DFT results

| compound | space group | theory | isochoric specific heat at 298 K [J/(g K)] |
|---|---|---|---|
| GaNbO$_4$ | #12 | r2SCAN | 0.490 |
| KAgF$_4$ | #140 | r2SCAN | 0.580 |
| Ca2MnInO5 | P21 | r2SCAN+U | 0.551 |
| La$_4$N$_2$S$_3$ | #12 | r2SCAN+rVV10 | 0.296 |
| Bi4O3(BO3)2 | P21/c | r2SCAN | 0.275 |
| Ca$_2$P$_2$S$_6$ | #14 | r2SCAN | 0.638 |
| Sr$_3$Ni$_2$O$_5$ | #71 | r2SCAN+U | 0.454 |
| monoclinic Gd2O3 | C2/m | r2SCAN | 0.287 |